- low-density non-crystalline InGaZnO$_4$ (mass density 5.24 g/cm³), O atom (bonded to 2 In and 1 Ga; to 3 In and 1 Ga without the defect; 3.06 Å from the defect) at an O vacancy (charge 0; the missing O was bonded to 2 In and 1 Ga; nearest metals In at 1.7 Å, In at 1.8 Å, Ga at 2.2 Å, Ga at 2.9 Å and In at 3.4 Å): DFT-r2SCAN (remark: not checked against measurements; a learned potential made the glass; with the core hole its sign may differ) initial-state O 1s core-level shift (CLS) from the mean O binding energy in the defect-free film -0.16 eV, initial-state ΔBE(O 1s) vs. the same atom without the defect -0.47 eV